the dissociation of adsorbed HCOOH into adsorbed COOH and H on Ir(111) was studied in rev-vdW-DF2 (remark: this method missed its lab check), where its activation barrier from the adsorbed reactant equals 0.65 eV and its energy of the transition state relative to the gas-phase reactant equals -0.09 eV.